Computed values

TaN (space group P-62m, #189), interstitial He (He_i), additional low-energy He_i geometry, neighbours Ta ×1 and N ×3, nearest pristine-lattice Ta site at 1.57 Å | r²SCAN | shortest He-Ta interatomic distance: 1.71 angstrom | shortest He-N interatomic distance: 1.74 angstrom